DFT results

PET-OMAD-S (machine-learned potential) predicts that Y2ScGaC [P4/mmm] has an E_f of -0.58 eV per atom.
PBEsol gives HgCu₂SbS₄ [I-42m] an E_f of -0.19 eV per atom.
PET-OMat-S+D3(BJ) (machine-learned potential) predicts that Rb₂Al₂AsP [P2/c] (2 + 2 superlattice) has an E_f of -0.44 eV per atom.
r²SCAN gives BaAu₃Ga [I4mm] an E_f of -0.63 eV per atom.
r²SCAN gives FeRuAl₂ [P4/mmm] a N(E) within ~0.4 eV of EF of 0.603 states/eV per atom, a spin polarization near the Fermi level of -62.32 % and a largest local magnetic moment (spin contribution) of 2.153 μ_B.
SevenNet-0 (machine-learned potential) predicts that LaPdGa₂Ge [Imm2] has an E_f of -0.72 eV per atom.
PET-OMat-S (machine-learned potential) predicts that Nd₂MnReGe₂ [P-4m2] (1 + 1 superlattice) has a bulk modulus B of 86 GPa.
r²SCAN predicts that RbAlS₂ [Ama2] has a cell volume per atom of 31.7 Å^3/atom.
MGGAC gives Cr₂P [Fm-3m] a magnetic moment of 1.93 Bohr magnetons per atom.
optB88-vdW predicts that SrLiCuO2 [Imma] (1 + 1 superlattice) has a harmonic average of the effective mass of holes over crystal directions of 0.870 mₑ.
PET-OMat-S (machine-learned potential) predicts that SrPt₂Ge [R-3m] has an E_f of -0.74 eV per atom.
HSE06 predicts that Sr₂Ag₂Bi₂Se₃S₃ [P-1] (2 + 2 superlattice) has an average distance d_avg from S to the 5 nearest atoms of 2.890 Å.